DFT results

When a (010) slab of Co4NiPt3 [Immm] (thickness t = 7.5 Å) is calculated with EAM (force field), the surface energy is 2.49 J/m2.
When a (100) slab of BiCaIO2 [I4mm] (thickness t = 9.9 Å) is calculated with HISS+SOC (remark: doubtful: it includes the strain energy of another functional's geometry), the surface energy is 0.73 J/m2.